Calculated properties

Compound	System	Method	Remark	I_IR per cell (E ⊥ surface) [km/mol]
low-cristobalite SiO2(101) (single-silanol coverage: 4.9 nm⁻²)	band of the Si-O stretch of OH bonded to Si (mixed with the motion of the slab's own bonds; bend of OH bonded to Si; 5 modes per cell) at the reacting site before the step O-Hf(C5H5)(OH)2* + H2O → O-Hf(OH)3* + CpH (earlier: HfCp(NMe2)3 binds at O-H and loses NMe2 as HNMe2, then H2O replaces the grafted group's NMe2 with OH, releasing HNMe2 (twice)), lateral cell size 1.6 nm²	GGA-PBEsol	not checked against measurements	180